| compound | symmetry | case | method | remark | result |
|---|---|---|---|---|---|
| monoclinic ZrO₂ | P2₁/c | complex of a substitutional scandium impurity at the zirconium site and a vacant oxygen site, charge +2, spin 1/2, on the O site with 3 Zr at a mean 2.09 Å, about C1 symmetry, nucleus: O with 3 Zr at 2.05 to 2.22 Å, 2.59 Å from the atom with the most spin | PBEsol on HSE06 geometries | - | isotropic ¹⁷O hyperfine coupling a -11.2 MHz; axial ¹⁷O hyperfine coupling b (A∥ = a + 2b) -18.6 MHz; quadrupole coupling eQVzz/h of ¹⁷O -2.07 MHz; net spin on the atom (in its Voronoi cell) 0.120 electrons |
| α-Al₂O₃ | R3̄c | complex of a substitutional hafnium impurity at the aluminum site and a vacant aluminum site, charge +2, spin 2, about C1 symmetry, nucleus: O with 3 Al at 1.84 to 2.01 Å, 3.07 Å from the atom with the most spin | DD-PBE0 on HSE06 geometries | the ground state is unsure | isotropic ¹⁷O hyperfine coupling a -13.8 MHz; axial ¹⁷O hyperfine coupling b (A∥ = a + 2b) -29.6 MHz; quadrupole coupling eQVzz/h of ¹⁷O -12.3 MHz; net spin on the atom (in its Voronoi cell) 0.755 electrons |
| monoclinic HfO₂ | P2₁/c | substitutional selenium impurity at the oxygen site, charge +3, spin 1/2, on the O site with 3 Hf at a mean 2.08 Å, about C1 symmetry, nucleus: O with 4 Hf at 2.11 to 2.27 Å, 2.89 Å from the atom with the most spin | r2SCAN on HSE06 geometries | this charge is never the stable one; in a test radical the isotropic part was over 25% off the all-electron value | isotropic ¹⁷O hyperfine coupling a -9.32 MHz; axial ¹⁷O hyperfine coupling b (A∥ = a + 2b) -3.51 MHz |
| rutile (TiO₂) | - | substitutional tungsten impurity at the titanium site, charge 0, spin 1, about Cs symmetry, nucleus: O with 3 Ti at 1.88 to 2.03 Å, 2.03 Å from the atom with the most spin | PBEsol on HSE06 geometries | - | isotropic ¹⁷O hyperfine coupling a 2.14 MHz; axial ¹⁷O hyperfine coupling b (A∥ = a + 2b) -1.00 MHz; quadrupole coupling eQVzz/h of ¹⁷O 0.98 MHz; net spin on the atom (in its Voronoi cell) 0.011 electrons |
| beta-Ga₂O₃ | C2/m | substitutional gold impurity at the gallium site, charge -1, spin 1/2, on the Ga site with 6 O at a mean 2.00 Å, about C1 symmetry, nucleus: O with 2 Ga at 1.80 Å and 1 Au at 2.09 Å, 2.09 Å from the atom with the most spin | DD-PBE0 on HSE06 geometries | - | isotropic ¹⁷O hyperfine coupling a -84.2 MHz; axial ¹⁷O hyperfine coupling b (A∥ = a + 2b) -12.9 MHz; quadrupole coupling eQVzz/h of ¹⁷O 7.45 MHz; net spin on the atom (in its Voronoi cell) 0.081 electrons |
| HfZrO4 | Pc | W on Hf's site next to interstitial O, polar orthorhombic phase, Hf and Zr in alternate (001) planes, charge -2, spin 1, about C1 symmetry, nucleus: O with 1 W at 2.01 Å, 1 Zr at 2.11 Å and 1 Hf at 2.15 Å, 2.01 Å from the atom with the most spin | r2SCAN on HSE06 geometries | in a test radical the isotropic part was over 25% off the all-electron value | isotropic ¹⁷O hyperfine coupling a -1.82 MHz; axial ¹⁷O hyperfine coupling b (A∥ = a + 2b) -2.04 MHz |
| tetragonal HfSiO₄ | I4₁/amd | complex of a silicon-on-hafnium antisite defect and a vacant hafnium site, charge -1, spin 1/2, about C1 symmetry, nucleus: O with 1 Si at 1.63 Å and 2 Hf at 2.11 to 2.32 Å, 2.78 Å from the atom with the most spin | DD-PBE0 on HSE06 geometries | - | isotropic ¹⁷O hyperfine coupling a -5.32 MHz; axial ¹⁷O hyperfine coupling b (A∥ = a + 2b) -4.67 MHz; quadrupole coupling eQVzz/h of ¹⁷O 2.97 MHz; net spin on the atom (in its Voronoi cell) 0.024 electrons |
| cubic Y₂O₃ | Ia3̄ | substitutional aluminum impurity at the yttrium site, charge -1, spin 1/2, on the Y site with 6 O at a mean 2.28 Å, about C1 symmetry, nucleus: O with 4 Y at 2.21 to 2.28 Å, 4.14 Å from the atom with the most spin | HSE06 | - | isotropic ¹⁷O hyperfine coupling a -14.9 MHz; axial ¹⁷O hyperfine coupling b (A∥ = a + 2b) -2.96 MHz; net spin on the atom (in its Voronoi cell) 0.063 electrons; net s spin on the atom (in its PAW sphere) 0.002 electrons; net p spin on the atom (in its PAW sphere) 0.011 electrons |
| cubic MgO | Fm3̄m | complex of a substitutional aluminum impurity at the magnesium site and a substitutional titanium impurity at the magnesium site, charge +1, spin 1, about C2v symmetry, nucleus: O with 5 Mg at 2.08 to 2.12 Å and 1 Ti at 2.14 Å, 2.14 Å from the atom with the most spin, mean of 2 alike | HSE06 | - | isotropic ¹⁷O hyperfine coupling a 0.12 MHz; axial ¹⁷O hyperfine coupling b (A∥ = a + 2b) -1.83 MHz; net spin on the atom (in its Voronoi cell) 0.034 electrons; net p spin on the atom (in its PAW sphere) 0.006 electrons |
| hexagonal GeO₂ | - | complex of a substitutional silicon impurity at the germanium site and a substitutional yttrium impurity at the germanium site, charge 0, spin 1/2, about C1 symmetry, nucleus: O with 1 Ge at 1.70 Å and 1 Y at 2.08 Å, 2.87 Å from the atom with the most spin | r2SCAN on HSE06 geometries | a lower, rearranged state exists; in a test radical the isotropic part was over 25% off the all-electron value | isotropic ¹⁷O hyperfine coupling a -15.7 MHz; axial ¹⁷O hyperfine coupling b (A∥ = a + 2b) -14.0 MHz |
| wurtzite ZnO | P6₃mc | complex of a substitutional copper impurity at the zinc site and a substitutional indium impurity at the zinc site, charge +1, spin 1/2, about C1 symmetry, nucleus: O with 1 Cu at 1.91 Å and 3 Zn at 1.96 to 1.99 Å, 1.91 Å from the atom with the most spin | DD-PBE0 on HSE06 geometries | - | isotropic ¹⁷O hyperfine coupling a -11.9 MHz; axial ¹⁷O hyperfine coupling b (A∥ = a + 2b) -9.80 MHz; quadrupole coupling eQVzz/h of ¹⁷O -0.89 MHz; net spin on the atom (in its Voronoi cell) 0.052 electrons |
| hexagonal La₂O₃ | - | complex of a substitutional fluorine impurity at the oxygen site and a substitutional strontium impurity at the lanthanum site, charge +1, spin 1/2, on the O site with 6 La at a mean 2.73 Å, about C1 symmetry, nucleus: O with 3 La at 2.34 to 2.49 Å and 1 Sr at 2.43 Å, 3.06 Å from the atom with the most spin | PBEsol on HSE06 geometries | a lower, rearranged state exists | isotropic ¹⁷O hyperfine coupling a -4.42 MHz; axial ¹⁷O hyperfine coupling b (A∥ = a + 2b) -14.4 MHz; quadrupole coupling eQVzz/h of ¹⁷O -2.07 MHz; net spin on the atom (in its Voronoi cell) 0.096 electrons |